## the gas-phase reaction WCl3(NMe2)3 → WCl2(NMe2)3 + Cl
PBE0-D3(BJ) results
W-Cl distance to the leaving ligand in the reactant: 2.390 Å
total Wiberg-Mayer bond order to the leaving ligand: 0.66
relaxed force constant of the bond that breaks: 152 N/m
Bader charge on the leaving ligand in the reactant: -0.62 e
electronic dissociation energy to unrelaxed fragments: 375 kJ/mol